With PBEsol, we obtain for an AlCoU(10-10) slab [#189] (thickness t = 11.2 Å) an E_vac − E_F of 3.21 eV.
With rSCAN, we obtain for Cs2AgCuBr3Cl3 [Fmm2] (remark: doubtful: it includes the strain energy of another functional's geometry) an alloy formation enthalpy from the I4/mmm parent compounds Cs₂AgCuBr₆ and Cs₂AgCuCl₆ of 2.228 meV atom⁻¹.
With vdW-DF3-opt1, we obtain for Pb substituting for Cu in CaLaCuSe2Te [Cmcm] (1 in 6) a substitutional energy of 2.19 eV.
With r²SCAN, we obtain for an Al₆Ni(11-20) slab [#148] (thickness t = 11.0 Å) an E_surf of 1.05 J m-2.